DFT results

With r²SCAN+rVV10, we obtain for Bi(OH)F₂ [P2₁/m] a net magnetization of 0.0 μB/atom. Calculations on LuWOs₂ [Pm3̄m] with r2SCAN yield a net magnetization of 0.0 μB/atom. With HSE06, we obtain for alpha-LiAlSiO₄ [R3] a net magnetization of 0.0 μB/atom. With r2SCAN, we obtain for Mg₅N₃Br [P6̄m2] a net magnetization of 0.0 μB/atom. With r2SCAN, we obtain for TiMoH₄ [R3̄m] a net magnetization of 0.0 μB/atom. Calculations on HfRhGe [P6̄2m] with PBEsol yield a net magnetization of 0.0 μB/atom. Calculations on CsV3Sn3Sb2 [P3m1] with r2SCAN yield a net magnetization of 0.0 μB/atom. Calculations on NaVO₃ [I4₁] with r²SCAN+U yield a net magnetization of 0.0 μB/atom. With r2SCAN, we obtain for CaRhTeO₆ [P312] (remark: the magnetic order is undecided) a net magnetization of 0.1 μB/atom. Calculations on ReN₂Cl₃ [Cm] with r²SCAN+rVV10 yield a net magnetization of 0.0 μB/atom. Calculations on LiAlO2 [I41/amd] with PBE yield a net magnetization of 0.0 μB/atom. Calculations on Sc2SbAs [R-3m] with r²SCAN+rVV10 yield a net magnetization of 0.0 μB/atom. Calculations on RbAlO2 [Fd-3m] with PBE yield a net magnetization of 0.0 μB/atom. With r2SCAN, we obtain for RuRh₅IrB₃ [Cmc2₁] a net magnetization of 0.0 μB/atom. With r²SCAN+rVV10, we obtain for YAlH₆ [R3̄m] a net magnetization of 0.0 μB/atom. With r²SCAN+rVV10, we obtain for K₂Pb₂TeSe₂ [Fdd2] a net magnetization of 0.0 μB/atom.